Simulation summary

| formula | space group | system | functional | remark | result | experimental value |
|---|---|---|---|---|---|---|
| Sr2Ac2Fe4O11 | P4/mmm | - | r2SCAN | - | net spin moment 0.00 μB/atom | - |
| monoclinic CoSbOF₅ | P2/c | - | r2SCAN+U | - | formation enthalpy -2.28 eV/atom | - |
| tetragonal MgV₂H₇ | I4/mmm | - | r2SCAN | - | volume per atom 6.4 Å3/atom | - |
| alpha-MnS | Fm-3m | - | r2SCAN+rVV10 | - | maximum magnetic moment on an individual atom 4.28 μ_B; volume magnetization μ_0M 0.00 T; energy gain of the FM state over the most stable alternative spin configuration -123 meV per magnetic atom | ordered moment 5 μB (α, for Mn, low temperature, neutron diffraction) |
| orthorhombic scandium oxyiodide | Pmmn | - | GW (G0W0 from r2SCAN) | - | computed band gap E_g 4.39 eV | - |
| trigonal (PSCl₃)(SCl₃)(PCl₆) | P3m1 | - | r2SCAN+D4 | - | computed lowest direct bandgap 0.50 eV | - |
| Cu2SnBr6 | C2 | - | HSE06 | - | computed band gap E_g 1.13 eV | - |
| tetragonal PrRu₂In₂B | P4/mmm | - | PBE | 4f levels left out | computed band gap E_g 0.00 eV | - |
| NaCa4As3 | P1 | - | r2SCAN | - | formation enthalpy -1.23 eV/atom | - |
| triclinic CsNiPO₄ | P1̄ | - | r2SCAN | - | maximum magnetic moment on an individual atom 1.63 μ_B; volume magnetization μ_0M 0.00 T; energy gain of the FM state over the most stable alternative spin configuration -1 meV per magnetic atom | - |
| hexagonal TmGaO₃ | P6₃/mmc | - | HSE06 | 4f levels left out | computed band gap E_g 4.54 eV | - |
| NbI4 | Cc | - | r2SCAN+rVV10 | - | net spin moment 0.00 μB/atom | - |
| Cs2CdFe(CN)6 | Fm-3m | - | r2SCAN+rVV10 | - | net spin moment 0.00 μB/atom | - |
| orthorhombic iron(II,III) oxide | Pmma | element: Fe | PBEsol+U+V (U and V by linear response) | - | largest magnetic moment on any atom calculated with PBEsol+U+V 3.86 μ_B | - |
| tetragonal Ta₄CoIr | I422 | - | r2SCAN | - | D_calc 16.49 g/cm3; energy relative to competing phases 108 meV/atom; atomisation energy per atom 7.60 eV/atom; DOS at E_F 0.79 per eV per atom | - |
| tetragonal Nd₂ZnGa | P4/mmm | - | r2SCAN | - | D_calc 7.02 g/cm3; energy relative to competing phases 39 meV/atom; DOS at E_F 0.93 per eV per atom | - |